monoclinic Mg2BrI3 (#6), neutral O interstitial defect (O_{i}), 24-atom supercell, elemental reference states by SCAN+rVV10 (remark: doubtful: it includes the strain energy of another functional's geometry) => formation energy E_f -0.87 eV
monoclinic In8PAs6Sb (#8), neutral Sb-on-As antisite (SbAs) (site 5 of 6), 32-atom supercell, elemental reference states by LDA (remark: doubtful: it includes the strain energy of another functional's geometry) => formation energy E_f 0.20 eV
tetragonal Sr2Zn4InAl3 (#115), neutral Zn vacancy (VZn) (site 2 of 3), 30-atom supercell, elemental reference states by HSE06 (remark: doubtful: it includes the strain energy of another functional's geometry) => formation energy E_f 1.19 eV
NbWCr2 (P4/mmm), neutral Cr vacancy, 32-atom cell, from the pure elements by HSE06 (remark: doubtful: it includes the strain energy of another functional's geometry) => formation energy E_f 1.96 eV
tetragonal Pd4Cu3As (#139), neutral Pd-on-Cu antisite (PdCu) (next to 1 As, 5 Cu and 8 Pd), 32-atom supercell, elemental reference states by SevenNet-l3i5 (machine-learned potential) => formation energy E_f 0.16 eV
rhombohedral Zn7S4Te3 (#160), neutral Zn vacancy (VZn) (site 3 of 7), 42-atom supercell, elemental reference states by LDA (remark: doubtful: it includes the strain energy of another functional's geometry) => formation energy E_f 3.50 eV
hexagonal SrRh6SiAs3 (#187), neutral Rh self-interstitial (Rh_{i}), 33-atom supercell, elemental reference states by PBEsol => formation energy E_f 4.27 eV
monoclinic In2Al3N5 (#5), neutral N vacancy (VN) (next to 3 Al and 1 In), 30-atom supercell, elemental reference states by vdW-DF2 (remark: doubtful: it includes the strain energy of another functional's geometry) => formation energy E_f 4.40 eV
Co2Cu2Al3 (Cm), neutral Al-on-Co antisite (13-fold site), 35-atom cell, from the pure elements by r2SCAN+rVV10 (remark: doubtful: it includes the strain energy of another functional's geometry) => formation energy E_f 0.75 eV
La2Pd3Zn4Al (P-4m2), neutral La-on-Pd antisite (8-fold site), 30-atom cell, from the pure elements by HSE06 (remark: doubtful: it includes the strain energy of another functional's geometry) => formation energy E_f 2.51 eV
Ca2Mg3Ga (R-3m), neutral Ga-on-Mg antisite, 24-atom cell, from the pure elements by r2SCAN+D4 (remark: doubtful: it includes the strain energy of another functional's geometry) => formation energy E_f -0.62 eV
monoclinic Zr3Co8Zn (#8), neutral Co-on-Zr antisite (CoZr) (next to 12 Co and 4 Zr), 36-atom supercell, elemental reference states by r2SCAN+rVV10 (remark: doubtful: it includes the strain energy of another functional's geometry) => formation energy E_f 0.69 eV
monoclinic Y6Rh5Ga (#12), neutral Ga-on-Rh antisite (GaRh) (site 3 of 3), 24-atom supercell, elemental reference states by HSE06 (remark: doubtful: it includes the strain energy of another functional's geometry) => formation energy E_f 0.75 eV
tetragonal MgLaSn (#139), neutral Sn vacancy (VSn), 30-atom supercell, elemental reference states by SevenNet-l3i5 (machine-learned potential) => formation energy E_f 1.99 eV
monoclinic SrMnBi2 (#5), neutral Bi vacancy (VBi) (8-fold site), 32-atom supercell, elemental reference states by vdW-DF2 (remark: doubtful: it includes the strain energy of another functional's geometry) => formation energy E_f 0.00 eV
GaAl4P2As3 (Imm2), neutral P vacancy (next to 4 Al), 30-atom cell, from the pure elements by HSE06 (remark: doubtful: it includes the strain energy of another functional's geometry) => formation energy E_f 4.69 eV
tetragonal ScAl2Si (#119), neutral Sc vacancy (VSc), 36-atom supercell, elemental reference states by PET-MAD-S 1.6 (machine-learned potential) => formation energy E_f 2.27 eV
rhombohedral Y2VIr3 (#166), neutral Ir vacancy (Vac_{Ir}), 24-atom supercell, elemental reference states by PBEsol => formation energy E_f 3.26 eV
cubic LaAg5 (#216), neutral N interstitial defect (N_{i}), supercell of 24 atoms, under lanthanum-rich conditions by r2SCAN+D4 => formation energy E_f 0.86 eV
orthorhombic aluminum orthoniobate (#18), neutral O vacancy (VO) (next to 1 Al and 2 Nb), 24-atom supercell, elemental reference states by optB88-vdW => formation energy E_f 6.68 eV
RhCo3 (P63/mmc), neutral C interstitial, 24-atom cell, Co-rich by PET-OMat-S (machine-learned potential) => formation energy E_f 0.83 eV
Ta2WTiC4 (Cmmm), neutral Ti vacancy, 32-atom cell, from the pure elements by r²SCAN => formation energy E_f 4.71 eV
tetragonal BaIn4Ga3 (#123), neutral Ga vacancy (VGa) (8-fold site), 32-atom supercell, elemental reference states by PBEsol => formation energy E_f 0.18 eV
hexagonal LaCoNi (#187), neutral N interstitial defect (N_{i}), 24-atom supercell, elemental reference states by PBEsol => formation energy E_f -0.64 eV